DFT results

Task: estimate the r2SCAN on r2SCAN+rVV10 geometries result for an N atom (in C8H24N4Ta; bonded to 2 C and Ta) of the adsorbed product of the step Ta(NMe2)5 → Ta(NMe2)4* + NMe2* on Ru(0001) (clean surface) (0.99 nm⁻² coverage) (remark: the product may have lower forms).
Answer: Bader charge of N (ground state) -1.25 e

Task: estimate the r2SCAN result for an O dopant on a N site neighboring a P dopant on a Si site (ON–PSi) in β-trisilicon tetranitride (defect charge -2, at the N position coordinated by 3 silicon atoms at 1.73 Å).
Answer: Bader charge of N (mean over 2 atoms 4.2 Å from the defect's centre) -2.31 e and Bader charge of N (one atom 4.3 Å from the defect's centre) -2.32 e

Task: estimate the r2SCAN on r2SCAN+rVV10 geometries result for an N atom (in C12H30HfN3; bonded to 2 C and Hf, and to Hf of the surface; one of 2 alike) of the adsorbed product of the step O-H* + Hf(NEt2)4 → O-Hf(NEt2)3* + HNEt2 on hydroxylated m-HfO2(-111) slab with 2.3 singly coordinated and 2.3 bridge-bonded OH groups per nm² of surface (0.76 nm⁻² coverage) (remark: the product may have lower forms).
Answer: Bader charge of N (ground state) -1.28 e, Bader charge of N (with the core hole, counting its charge) -1.20 e, adsorbate's gain of Bader electrons with the core hole (which overstates the charge transfer) 0.21 and range of the initial-state N 1s shifts over the like atoms (highest less lowest) 0.13 eV

Q: What does r2SCAN on r2SCAN+rVV10 geometries give for an N atom (in C2H6N; bonded to 2 C, and to Si of the surface) of reacted Ta(NMe2)5 (split into C6H18N3Ta (on Si) and 2 × C2H6N (on Si)) on clean Si(100)-p(2×2) surface with asymmetric dimers (0.85 nm⁻² coverage) (remark: other products may be lower)?
A: The Bader charge of N (ground state) is -1.55 e, the Bader charge of N (with the core hole, counting its charge) is -1.35 e and the adsorbate's gain of Bader electrons with the core hole (which overstates the charge transfer) is 0.17.